At the SevenNet-l3i5 (machine-learned potential) level, FeCo6Ni2 (Immm, no. 71) shows a bulk modulus K of 137 GPa. According to PBEsol, the (100) surface of SrAu2Al2 (I4/mmm) (8.6 Å film) has a density of states within about 0.2 eV of the Fermi energy of 0.590 states/eV per atom. According to r2SCAN, Au at the In position in thortveitite-type In2Si2O7 (1-in-6 replacement) (remark: doubtful: two programs disagree under PBEsol) has a substitution energy of 6.10 eV. At the r2SCAN level, a (100) slab of AgGa2AsSe2 (I-4m2, no. 119) (10.0 Å thick layer) shows a WF of 4.54 eV. According to r2SCAN, SrLa2CuAg5 (Amm2, no. 38) has a volume per atom of 24.7 Å^3/atom. According to HSE06, Se substituting for Al in Al2O3 (Pbcn) (1 in 16) has a theoretical largest energy gap near the Fermi level of 2.166 eV, a theoretical E_gap (HOMO-LUMO) of 2.166 eV, a net spin magnetisation per cell of 1 Bohr magnetons and a largest local magnetic moment (spin contribution) of 0.316 Bohr magnetons. Experiment gives undoped Al2O3 (phase not stated) a band gap of 8.8 eV. According to HSE06, a (001) slab of MgSnGe2O6 (C2/c, no. 15) (8.0 Å thick layer) has a VBM depth below vacuum of 6.91 eV. At the HSE06 level, a neutral Zn vacancy (6-fold site) in CaZn2 (P63/mmc, no. 194) (supercell of 36 atoms) shows a density of states within about 0.4 eV of the Fermi energy of 0.390 states/eV per atom. At the MS0 level, the (11-20) surface of BaCoF6 (R-3m) (10.9 Å film) shows a CBM depth below vacuum of 7.96 eV. According to r²SCAN-L, a neutral Ag vacancy (next to 4 Ag and 8 Au) in Au7Ag5 (C2/m) (36-atom cell) has a density of states within about 0.4 eV of the Fermi energy of 0.261 states/eV per atom. According to BEEF-vdW, a (100) slab of ScNi2Ge2 (I4/mmm, no. 139) (7.7 Å thick layer) has a density of states within about 0.2 eV of the Fermi energy of 0.791 states/eV per atom. At the PBEsol level, the (0001) surface of Mg3YSc3 (P63/m) (5.2 Å film) shows a density of states within about 0.2 eV of the Fermi energy of 2.084 states/eV per atom.